Computed values

* clean GaN(10-10) surface, C atom (bonded to 3 H and Al; one of 2 alike) of intact adsorbed AlMe2(OiPr), adsorption density 1.01 nm⁻²: PBEsol ΔSCF on r2SCAN+rVV10 geometries (remark: not checked against measurements; at best metastable, as a reacted form is lower) shift in C 1s binding energy from that of C bonded to 3 H and Al in dimethylaluminum isopropoxide (DMAI) vapor -1.82 eV
* Mo [Im-3m], ordered alloy with Rh substituting for 1 of 16 Mo atoms, Mo15Rh cell in Pm-3m, no net charge, uniaxial-stress tension in [100], other stress components zero: r²SCAN length of the most stretched Mo–Mo bond at 11.2% tensile strain 3.586 angstrom, length of the most stretched Mo–Mo bond at 12.5% tensile strain 3.638 angstrom, length of the most stretched Mo–Mo bond at 13.8% tensile strain 3.687 angstrom, length of the most stretched Mo–Mo bond at 15% tensile strain 3.731 angstrom
* intermediate in the aqueous cleavage of the Si-Si bond of SiH(OH)-SiH2 in the ring SiH(OH)(SiH2)5 (a cluster model of amorphous silicon) by water, 3 further explicit waters, in pure water, direct path with no adduct; at this point: with the bond broken and a new group on the center: B3LYP-D4/C-PCM distance between the central Si and the leaving Si 4.343 angstrom
* (10-10) face of β-Si3N4, initially adsorbate-free, following HBr uptake of 6.8 molecules/nm², surface area of 1.32 nm² per cell: r2SCAN+rVV10 (remark: a rebuilt layer, which a real surface needn't reach) VBM of the upper half of the slab vs. vacuum -6.31 eV, E_LUMO − E_vac for the upper half of the slab -2.27 eV
* m-HfO2, tantalum–hydrogen complex (Ta(Hf)–H(i)), lowest formation energy configuration for each q: HSE06 (remark: the supercell may bias an open shell's anisotropy; not checked against measurements) change in defect formation energy at -1.5% volumetric strain under hydrostatic deformation, charge state -1, Fermi level at the VBM 28 meV, change in defect formation energy at +1.5% volumetric strain under hydrostatic deformation, charge state -1, Fermi level at the VBM -2 meV, formation energy at -2% (001) biaxial strain relative to the unstrained crystal, charge state -1, Fermi level at the valence band maximum 223 meV, formation energy at +2% (001) biaxial strain relative to the unstrained crystal, charge state -1, Fermi level at the valence band maximum -175 meV, change in defect formation energy at -1% strain under uniaxial stress along [100], charge state -1, Fermi level at the VBM 60 meV, change in defect formation energy at +1% strain under uniaxial stress along [100], charge state -1, Fermi level at the VBM -63 meV
* SiH3(NMe2) adsorbed on a free monolayer of MoSe2, coverage 0.66 × 10¹⁴ cm⁻², molecular state: RPBE-D3//r2SCAN+rVV10 (remark: not checked against measurements) adsorption energy (negative if bound) -0.51 eV
* gaseous Pd(OH)(dmap), name: (1-dimethylamino-2-propoxo)(hydroxo)palladium: ωB97M-V without VV10//ωB97X-D3(BJ) (remark: not checked against measurements) mean static electronic polarisability 16.9 Å^3
* molybdenum interstitial in amorphous ZrSiO4, q = +2 e, averaged over the simulation cells: DD-PBE0 on r2SCAN geometries (remark: not checked against measurements; a learned potential made the glass) migration barrier over 10 Å from the lowest-energy site 2.53 eV
* amorphous In-Ga-O with In:Ga = 1:5, Ga atom (bonded to 4 O; 3.10 Å from the defect) at an O vacancy (charge +2; the missing O was bonded to 2 In and 2 Ga; nearest metals Ga at 1.7 Å, Ga at 2.2 Å, In at 2.5 Å, In at 2.9 Å and Ga at 3.1 Å): r²SCAN (remark: such values missed their lab check; a learned potential made the glass; includes a lasting rearrangement of the glass; the sign means little, as η is near 1) NQCC C_Q for Ga-71 -32.6 MHz, ηQ 0.95
* (La, Mo) co-doped monoclinic ZrO2 (P21/c) with 12.5% La and 6.25% Mo on the cation sites, unstressed, disorder represented by a single Zr26La4Mo2O64 quasirandom cell: HSE06 on r2SCAN+rVV10 geometries (remark: not checked against measurements; the monoclinic phase is strongly distorted) energy referenced to the polar Pca21 structure -45.9 meV per formula unit
* HfZrO4 [Pc], La on Hf's site next to interstitial H, polar orthorhombic phase, Hf and Zr in alternate (001) planes, charge +1, spin 1/2, about C1 symmetry, nucleus: La with 8 O at 2.30 to 2.94 Å and 1 H at 2.92 Å, part of the defect, 2.31 Å from the atom with the most spin: DD-PBE0 on HSE06 geometries (remark: a lower, rearranged state exists) ∫(ρ↑ − ρ↓) dV over the atom's Voronoi cell 0.032 electrons
* BAs (F-43m) with a substitutional silicon concentration of 2.3×10²¹ cm⁻³ (6.25% of the boron sublattice), periodically repeated neutral dopants, lattice constants fixed at the undoped r2SCAN values, no SOC: LAK on r2SCAN geometries (remark: not checked against measurements) calculated host Eg without dopants 1.714 eV
* [Rh(NH3)(OH)(H2O)4]²⁺ in aqueous solution, singlet with an octahedral ligand arrangement: ωB97M-V/SMD//B3LYP-D4 with no outer waters Rh–N(ammine) Wiberg bond order 0.52, Rh-OH bond order (Wiberg) 0.60, lowest Rh–H2O bond order (Wiberg) 0.24, max Wiberg BO for Rh–aqua bonds 0.34
* Bi4 cluster on Pt(111), not reacted with the substrate: r2SCAN+rVV10 (remark: this method missed its lab check; the program warned about an electronic state) heaped or upright minus flat-lying energy difference 3.22 eV
* α-Al2O3 [R-3c], carbon–silicon complex (C(O)–Si(Al)), charge +2, spin 1/2, about C1 symmetry, nucleus: Al with 5 O at 1.84 to 1.98 Å and 1 C at 2.09 Å, 2.09 Å from the atom with the most spin: r2SCAN on HSE06 geometries (remark: the isotropic part lacks core polarization) ²⁷Al isotropic hyperfine coupling constant 25.8 MHz, axial part b of the aluminum-27 hyperfine interaction (A∥ = A_iso + 2b) 5.85 MHz
* unsupported ultrathin film of rutile-phase TiO2 (P42/mnm) consisting of 6 cation planes parallel to (110), 2×1 cell, bare, 1 Zr_Ti per 38 Å² cell, dopants in the second cation layer: r2SCAN on r2SCAN+rVV10 geometries (remark: the same calculation in r2SCAN+rVV10 missed its lab check) segregation energy from the film's middle (negative if favorable) -0.051 eV per Zr